- gallium(III) nitride, Sb substituting for Ga (Sb_Ga), charge +1, spin 1/2, about C3v symmetry, nucleus: N with 3 Ga at 1.97 Å and 1 Sb at 2.07 Å, 3.44 Å from the atom with the most spin, mean of 3 alike: HSE06 isotropic ¹⁴N hfcc 66.9 MHz, nitrogen-14 anisotropic hyperfine parameter (A∥ − a)/2 7.24 MHz, e²Qq/h (¹⁴N) 1.01 MHz, EFG asymmetry parameter η 0.03, spin density integrated over the atom's Voronoi cell 0.143 electrons, s contribution to the site's PAW-sphere spin magnetisation 0.022 electrons
- β-trisilicon tetranitride [#176], Al substituting for Si adjacent to the N vacancy (Al_Si–V_N), charge +1, spin 1/2, on the N site with 3 Si at a mean 1.73 Å, about Cs symmetry, nucleus: N with 3 Si at 1.69 to 1.76 Å, 1.69 Å from the atom with the most spin, mean of 2 alike, the higher in isotropic coupling's size of 2 such: r²SCAN on HSE06 geometries (remark: this charge is never the stable one; in a test radical the isotropic part was over 25% off the all-electron value) isotropic ¹⁴N hfcc 7.05 MHz, nitrogen-14 anisotropic hyperfine parameter (A∥ − a)/2 1.76 MHz
- cubic boron nitride, N vacancy (V_N), charge 0, spin 1/2, about D2d symmetry, nucleus: N with 4 B at 1.56 Å, 3.89 Å from the atom with the most spin, mean of 8 alike: DD-PBE0 on HSE06 geometries isotropic ¹⁴N hfcc 0.94 MHz, nitrogen-14 anisotropic hyperfine parameter (A∥ − a)/2 0.16 MHz, e²Qq/h (¹⁴N) -0.02 MHz, spin density integrated over the atom's Voronoi cell 0.002 electrons
- wurtzite AlN [P63mc], As on Al's site, charge +1, spin 1/2, about Cs symmetry, nucleus: N with 3 Al at 1.90 to 1.94 Å and 1 As at 1.94 Å, 3.32 Å from the atom with the most spin, mean of 2 alike: PBEsol on HSE06 geometries (remark: this charge is never the stable one) isotropic ¹⁴N hfcc 53.7 MHz, nitrogen-14 anisotropic hyperfine parameter (A∥ − a)/2 6.92 MHz, e²Qq/h (¹⁴N) 2.30 MHz, spin density integrated over the atom's Voronoi cell 0.147 electrons
- quartz (silicon dioxide) [#154], Ga substituting for Si adjacent to N substituting for O (Ga_Si–N_O), charge +1, spin 1/2, about C1 symmetry, nucleus: N with 1 O at 1.33 Å, 1 Si at 1.82 Å and 1 Ga at 1.95 Å, part of the defect and with the most spin: DD-PBE0 on HSE06 geometries isotropic ¹⁴N hfcc 48.0 MHz, nitrogen-14 anisotropic hyperfine parameter (A∥ − a)/2 37.2 MHz, e²Qq/h (¹⁴N) 4.80 MHz, spin density integrated over the atom's Voronoi cell 0.705 electrons
- sinoite (disilicon dinitride oxide), O vacancy adjacent to the O vacancy (V_O–V_O), charge +1, spin 1/2, about Cs symmetry, nucleus: N with 3 Si at 1.69 to 1.75 Å, 1.69 Å from the atom with the most spin, mean of 2 alike: HSE06 (remark: this charge is never the stable one) isotropic ¹⁴N hfcc 11.9 MHz, nitrogen-14 anisotropic hyperfine parameter (A∥ − a)/2 2.78 MHz, e²Qq/h (¹⁴N) -1.93 MHz, EFG asymmetry parameter η 0.45, spin density integrated over the atom's Voronoi cell 0.053 electrons, s contribution to the site's PAW-sphere spin magnetisation 0.005 electrons
- baddeleyite-type hafnium dioxide, Si substituting for Hf adjacent to a N interstitial (Si_Hf–N_i), charge 0, spin 1/2, about C1 symmetry, nucleus: N with 1 O at 1.33 Å, 1 Si at 1.87 Å and 2 Hf at 2.32 to 2.77 Å, part of the defect and with the most spin: r²SCAN on HSE06 geometries (remark: this charge is never the stable one; in a test radical the isotropic part was over 25% off the all-electron value) isotropic ¹⁴N hfcc 49.9 MHz, nitrogen-14 anisotropic hyperfine parameter (A∥ − a)/2 37.8 MHz
- monoclinic ZrO2 [P21/c], N on O's site next to interstitial H, charge +1, spin 1/2, on the O site with 3 Zr at a mean 2.09 Å, about C1 symmetry, nucleus: N with 1 H at 1.03 Å and 3 Zr at 2.21 to 2.37 Å, part of the defect and with the most spin: r²SCAN on HSE06 geometries (remark: this charge is never the stable one; in a test radical the isotropic part was over 25% off the all-electron value) isotropic ¹⁴N hfcc 46.2 MHz, nitrogen-14 anisotropic hyperfine parameter (A∥ − a)/2 37.5 MHz